At the DFT (PBE) level, FeNi2B3 (iron nickel boride) (C2/m, #12) shows a shortest distance from Fe to its first shell of neighbours of 2.114 Å and a longest distance from Fe to its first shell of neighbours of 2.148 Å. At the r2SCAN meta-GGA level, ScAu2FeO4 (scandium gold iron oxide) (C2/m, #12) shows a shortest distance from Fe to its first shell of neighbours of 2.060 Å and a longest distance from Fe to its first shell of neighbours of 2.062 Å.